{"formula": "Nd/Ta co-substituted anatase TiO2 with 1 Nd and 1 Ta on the Ti sublattice per 8 f.u.", "case": "lowest arrangement found, stress-free, space group P1, the ideal anatase cell's axes a ≤ b", "xc": "PBEsol", "remark": "the same calculation in r2SCAN+rVV10 missed its lab check; the cell is polar, so this may be a frozen ferroelectric's response", "wavenumber of the soft transverse optical phonon polarised along a [cm^-1]": 126, "polar soft-mode frequency ω_SM along b [cm^-1]": 239, "soft-mode frequency along the c axis [cm^-1]": 352, "fraction of the a-axis ionic permittivity due to the soft mode": 0.14, "ratio of the soft-mode dielectric strength to the ionic permittivity along b": 0.14, "soft-mode share of the c-axis lattice permittivity": 0.13}
{"formula": "BAs", "sg": "F-43m, cubic", "case": "in shear on (111) along [11-2], other stresses relaxed", "xc": "r2SCAN", "remark": "this method missed its lab check; another distortion may set in much earlier", "theoretical strength in shear τ_th (first local maximum of the Cauchy stress) [GPa]": 21.1, "τ_ideal/G": 0.172}
{"formula": "Al2O3-covered Al0.25Ga0.75N(0001)", "case": "N vacancy (charge +3; 1.5 Å into the Al0.25Ga0.75N from the interface at the Ga face (0001) of Al0.25Ga0.75N; nearest its centre are O at 0.1 Å, Ga at 1.9 Å and Al at 2.0 Å) in a stack", "xc": "PBEsol on HSE06 geometries", "remark": "atoms' shifts narrowly missed their lab check; one small model of the interface; the glass has partly ordered; includes a wider rearrangement of the stack; atoms move off their sites", "initial-state N 1s binding-energy shift caused by the defect (one atom 3.1 Å from the defect's centre, the 5th highest in value of 5 sorts there) [eV]": 0.76, "initial-state N 1s binding-energy shift caused by the defect (one atom 3.1 Å from the defect's centre, the 4th highest in value of 5 sorts there) [eV]": 0.82, "initial-state N 1s binding-energy shift caused by the defect (mean over 2 atoms 3.1 Å from the defect's centre, the 3rd highest in value of 5 sorts there) [eV]": 0.91, "initial-state contribution to the defect-induced N 1s binding-energy shift ΔE_B of an individual atom 3.1 Å from the defect center (algebraically 2nd highest of 5 distinct shifts at that distance) [eV]": 0.97, "initial-state contribution to the defect-induced N 1s binding-energy shift ΔE_B of an individual atom 3.1 Å from the defect center (algebraically largest of 5 distinct shifts at that distance) [eV]": 1.26, "initial-state N 1s core-level shift (CLS) in binding energy due to the defect for a single atom at 3.2 Å from its centre (lower in value of 2 inequivalent sites there) [eV]": 0.97}
{"formula": "Cu(100) + 11.8 Cl/nm² (adsorbed on the bare surface)", "case": "removal of one surface atom as CuCl2(g), 1.01 nm² cell", "xc": "rev-vdW-DF2//r2SCAN+rVV10", "remark": "not checked against measurements; a rebuilt layer, which a real surface needn't reach; an upper bound", "ΔE_rem (minimum over sites found, any ligands supplied by the surface) [eV]": 1.81}
{"formula": "CH3OH adsorbed on Si-terminated NbSi2(10-12)", "xc": "rev-vdW-DF2", "ΔE_ZPE,ads [eV]": 0.05, "total net Bader charge summed over the adsorbate atoms [e]": -0.03, "work function shift on adsorption at 1 adsorbate per 1.53 nm² [eV]": -0.58, "harmonic ν_max of the adsorbate [cm^-1]": 3559}
{"formula": "amorphous InGaZnO4 of low density (4.75 g/cm³)", "case": "O atom (bonded to 1 In and 2 Ga at 1.84 to 2.11 Å) (the higher in coupling of 2 such), defect-free, quenched sample 5", "xc": "r2SCAN", "remark": "such values missed their lab check; a learned potential made the glass", "nuclear quadrupole coupling constant C_Q of ¹⁷O [MHz]": 5.39, "asymmetry η_Q of the quadrupole coupling tensor": 0.41}
{"formula": "4H-SiC", "case": "N interstitial defect (N_i), 4H polytype, charge 0, spin 1/2, about Cs symmetry, nucleus: C with 4 Si at 1.85 to 1.90 Å, 2.78 Å from the atom with the most spin, mean of 4 alike", "xc": "PBEsol on HSE06 geometries", "carbon-13 contact hyperfine coupling [MHz]": 15.7, "axial component b of the carbon-13 hyperfine tensor (A∥ = a + 2b) [MHz]": 2.91, "N↑ − N↓ in the atom's Voronoi cell [electrons]": 0.028}
{"formula": "an isolated pair of neutral Be and Ag atoms", "case": "lowest electronic state found, relative to the separate atoms", "xc": "scalar-relativistic Hartree-Fock", "remark": "not checked against measurements", "energy relative to the separated atoms at R = 0.125 Å [eV]": 8638.5, "energy relative to the separated atoms at R = 0.15 Å [eV]": 6268.8, "energy relative to the separated atoms at R = 0.2 Å [eV]": 3711.6, "energy relative to the separated atoms at R = 0.25 Å [eV]": 2390.2, "energy relative to the separated atoms at R = 0.3 Å [eV]": 1584.4, "energy relative to the separated atoms at R = 0.35 Å [eV]": 1079.9}
{"formula": "SiBr2Cl* dissociation to SiBr2* + Cl* over Si-terminated TiSi(210) (lattice constants b < c < a)", "xc": "optB88-vdW//rev-vdW-DF2", "remark": "the same calculation in rev-vdW-DF2 missed its lab check", "transition-state energy relative to the adsorbed reactant [eV]": 0.17}
{"formula": "Si(110) with a full monolayer of H in on-top sites", "case": "band of the Mo-Cl stretch of Cl bonded to Mo (mixed with the motion of the slab's own bonds; one mode per cell) at the reacting site after the step Si-H* + MoO2Cl2 → Si-MoO2Cl* + HCl, 1.3 nm² cell", "xc": "PBEsol", "remark": "the product may have lower forms", "avg. bond length (stretching bonds) [Å]": 2.254}
{"formula": "Cl⁻-induced scission of the Al–O bond of Al(OH)2(H2O)-OSi(OH)3 (a model cluster for Al silicate) in water", "case": "3 further explicit waters, etchant at 1 mol/L, a path on which the metal first binds the new group", "xc": "ωB97M-V/SMD//B3LYP-D4", "remark": "this method missed its lab check; the metal has fewer neighbors than in many solids, so may react far more easily than its film; the metal may hold too few waters; ωB97M-V's barriers on metals are below measured ones; forms with a further bridge, which can be much lower, were left out", "Gibbs energy of activation at 25 °C taken as the largest increase from the reactants or any preceding minimum [kJ mol⁻¹]": 55.4, "lg(k/s⁻¹) per bond from Eyring theory at 25 °C and c(etchant) = 1 mol/L": 3.1}
{"formula": "Al-terminated RuAl(100) surface with one Al atom at 5.8 Å depth replaced by P", "xc": "RPBE on rescaled rev-vdW-DF2 geometries", "remark": "the same calculation in rev-vdW-DF2 missed its lab check on pure metals", "ΔE for host + PH3(g) → host with P in place of one Al + 3/2 H2(g) + Al(s) [eV]": 0.09}
{"formula": "OH-terminated α-cristobalite SiO2(101) bearing 4.9 single Si–OH groups per square nanometer", "case": "Cl atom (in BClH2N; bonded to B) of the adsorbed product of the step O-BCl2* + NH3 → O-BCl(NH2)* + HCl (earlier: BCl3 binds at O-H and loses Cl as HCl), coverage 0.61 per nm²", "xc": "r2SCAN ΔSCF on r2SCAN+rVV10 geometries", "remark": "not checked against measurements; the product may have lower forms", "E_B(Cl 2p3/2) − E_B(Cl 2p3/2, Cl bonded to B in BCl3 gas) [eV]": -1.06, "Cl 2p3/2 BE shift, initial-state part (reference: Cl bonded to B in gas-phase BCl3) [eV]": -0.40, "final-state relaxation contribution to the Cl 2p3/2 chemical shift from chlorine bonded to boron in the free BCl3 molecule [eV]": -0.66}
{"formula": "GaSb", "sg": "F-43m", "case": "Sb on Ga's site at the coherent twin boundary on (111), a rotation twin, charge 0", "xc": "r2SCAN", "Bader charge of Sb at the site nearest the fault plane [e]": 0.18, "d_NN(Sb), site closest to fault plane [Å]": 2.93, "Q_Bader(Sb), far from the fault [e]": 0.18, "distance between Sb and its closest neighboring atom, far from the fault [Å]": 2.935, "relaxation volume far from the fault [Å3]": 23.5}
{"formula": "MoP", "sg": "P-6m2", "case": "free-standing 0.8 nm thick (0001) film, 5 atomic layers, both faces Mo-terminated, with 5.5 F atoms/nm² adsorbed in an ordered layer on the top face, 300 K, current along [1-100]", "xc": "RPBE on rescaled r2SCAN geometries", "remark": "not checked against measurements", "ballistic conductance per width G/W at -0.2 eV relative to the Fermi level [G₀/nm]": 8.84, "ballistic conductance per width G/W at -0.1 eV relative to the Fermi level [G₀/nm]": 7.52, "ballistic conductance per width G/W at +0.1 eV relative to the Fermi level [G₀/nm]": 6.15, "ballistic conductance per width G/W at +0.2 eV relative to the Fermi level [G₀/nm]": 5.81}
{"formula": "aqueous cleavage of the Sn-O bond of Sn(OH)3-OGa(OH)2(H2O) (a cluster model of an oxide of In, Ga, Zn or Sn, such as IGZO or ITO) by water", "case": "3 further explicit waters, in pure water, hydrolysis", "xc": "LC-ωPBE-D3(BJ)/SMD//B3LYP-D4", "remark": "this method missed its lab check; includes the metal's uptake of water; the metal may hold too few waters; forms with a further bridge, which can be much lower, were left out", "free energy of the pre-reaction complex with respect to the isolated reactants at 25 °C [kJ mol⁻¹]": -58.0, "free energy change from the separate reactants to the Sn-O bond-breaking transition state at 25 °C [kJ mol⁻¹]": -15.1, "G_rel of the product complex (25 °C, reference: infinitely separated reactants) [kJ mol⁻¹]": -32.2}